At the HSE06 on r2SCAN geometries level, an O atom (bonded to 2 In, 1 Ga and 1 Zn at 1.84 to 2.42 Å) in InGaZnO₄ (amorphous, quench rate = 270 K/ps) (sample 3, generated by quenching, no defect introduced) (remark: such values missed their lab check; a learned potential made the glass) shows a ¹⁷O quadrupole coupling constant (C_Q) of 5.48 MHz.